| compound | system | functional | remark | Sc binding energy (one added atom) [eV] |
|---|---|---|---|---|
| Th3P4-type Zr3N4 | point defect Sc_i | DFT (r2SCAN) | may include the filling of a band, for that concentration alone, with the framework broken | -1.22 |